{"formula": "Cr2Mn2Fe2Si5", "sg": "Ibam", "xc": "PBEsol", "maximum local magnetic moment [Bohr magnetons]": 1.04, "μ_0M_s [T]": 0.00, "spin polarization ratio at the Fermi energy (absolute value) [%]": 0.00}
{"formula": "CoFeMn (10-12)", "sg": "P-3m1, no. 164", "xc": "r2SCAN", "surface energy σ [J m⁻²]": 2.25}
{"formula": "BiCrGeO5", "sg": "Pbam", "xc": "r2SCAN+U+rVV10", "maximum local magnetic moment [Bohr magnetons]": 2.40, "μ_0M_s [T]": 0.00, "magnetic energy difference ΔE = E_other − EFM (lowest-energy other order) [meV per magnetic atom]": -40}
{"formula": "Hf₂Ni₂O₁₂Ti₃", "sg": "Pc, no. 7", "xc": "r2SCAN+U", "bulk elastic modulus [GPa]": 193}
{"formula": "As₈Cs₉I₆Ta (1 0 0)", "sg": "P4, no. 75", "xc": "r2SCAN+rVV10", "surface energy σ [J m⁻²]": 0.22}
{"formula": "As₄CrMg₅", "sg": "P2₁/m, no. 11", "xc": "r2SCAN+rVV10", "remark": "the magnetic order is undecided", "net magnetization [μB/atom]": 0.00}
{"formula": "BeMg₂O₃", "sg": "Cmc2₁, no. 36", "xc": "r2SCAN", "E_form [eV/atom]": -2.90}
{"formula": "In₂IrO₅", "sg": "C2/m, no. 12", "xc": "r2SCAN", "net magnetization [μB/atom]": 0.00}